Computed values

With PBEsol, we obtain for TlCs2Cl3 [Immm] (-0.75% biaxial strain in the (001) plane) a lowest zone-center optical phonon frequency (negative if imaginary) of -45.50 cm-1. With r2SCAN, we obtain for FeCa4 [Pm-3m] a density ρ of 1.946 g/cm3, an average distance from each atom to its closest neighbor of 3.082 Å, a length of lattice vector a of 5.692 Å and an average nearest-neighbor distance at the 6-coordinate Fe site of 2.846 Å.